According to DFT-PBE, ScRh4Al8 (I4/mmm) has a calculated band gap of 0.00 eV.